Calculated properties

Th3AmO8 [R-3m] | r²SCAN | distance to the next valence band of its spin: 0.14 eV
MgNiPdO4 [Imma] | r2SCAN+U | distance to the next valence band of its spin: 0.31 eV
Pb2MnSnBr8 [P2/m] | r2SCAN+U+rVV10 | distance to the next valence band of its spin: 0.29 eV
Mn(SO4)2 [C2/m] | r2SCAN+U+rVV10 | distance to the next valence band of its spin: 0.00 eV
Mn3GeCl8 [R-3m] | r2SCAN+U+rVV10 | distance to the next valence band of its spin: 0.08 eV
CaCrO(PO4) [C2/c] | r2SCAN+U | distance to the next valence band of its spin: 0.00 eV
CeSeBr [P2_1/c] | r2SCAN+rVV10 | distance to the next valence band of its spin: 0.00 eV | distance to the valence top of the other spin: 1.15 eV
Rb2AgBrF3 [Amm2] | r²SCAN | distance to the next valence band of its spin: 0.01 eV
CuPdO2 [Pmna] | r²SCAN | distance to the next valence band of its spin: 0.00 eV
In2CrWO8 [Cmmm] | r2SCAN+U | distance to the next valence band of its spin: 0.37 eV
CuC6O6S2F4·6H2O [P-1] | r2SCAN+rVV10 | distance to the next valence band of its spin: 0.52 eV | distance to the valence top of the other spin: 0.55 eV
Fr2TlFeO4 [I-4] | r2SCAN+U | distance to the next valence band of its spin: 0.02 eV
Na2CoHfF8 [Cmmm] | r2SCAN+U | distance to the next valence band of its spin: 0.67 eV | distance to the valence top of the other spin: 0.68 eV
BaFe2Nb2O9 [Fmm2] | r2SCAN+U | distance to the next valence band of its spin: 0.00 eV
Li2LaPuSe4 [P2/m] | r2SCAN+rVV10 | distance to the next valence band of its spin: 0.00 eV
MnGe3I8 [R-3m] | r2SCAN+U+rVV10 | distance to the next valence band of its spin: 0.00 eV